First-principles data

## Nb₃Pd (P4/mmm)
BEEF-vdW results
remark: doubtful
density of states within about 0.2 eV of the Fermi energy: 1.059 states/eV per atom

## CrNi₅ (Cmmm)
PBEsol+SOC results
density of states within about 0.2 eV of the Fermi energy: 1.473 states/eV per atom
highest spin moment of any atom: 1.247 μ_B
maximum absolute local orbital moment: 0.008 μ_B

## PdNiCl₆ (R3̄)
PBE0 results
remark: not the ground state
volume per atom: 21 Å³ per atom

## Li₃AgTe (P6₃/m)
rev-vdW-DF2 results
density of states within about 0.2 eV of the Fermi energy: 0.286 states/eV per atom

## RbLiCdS2 (P3m1)
PET-MAD-S 1.6 (machine-learned potential) results
frequency of the lowest Γ-point optical mode (negative values denote imaginary frequencies): 65.36 cm⁻¹

## Ga₃AlP₂As₂ (R3m), (112̄0) plane strained biaxially by +3%, remaining dimensions unchanged
DD-r²SCANH results
theoretical E_g^dir: 1.566 eV

## Ti₂RuSi₂ (P4/mbm)
TPSS results
density of states within about 0.2 eV of the Fermi energy: 0.595 states/eV per atom

## TiNbCoSi₂ (I4̄m2)
DFT-HSE06 results
density of states within about 0.2 eV of the Fermi energy: 0.442 states/eV per atom
degree of spin polarisation around E_F: 28.52 %
highest spin moment of any atom: 1.931 μ_B